Simulation summary

According to GGA-PBE, a 2D slab of ordered MoS1.5Te0.5 (+1.5% biaxial strain in its plane) has a VBM depth below vacuum of 5.32 eV.

At the PBE+D3(BJ) level, Nb2O3Se in P3m1 shows a D(E) averaged from about 0.2 eV below to about 0.2 eV above E_F of 1.008 states/eV per atom.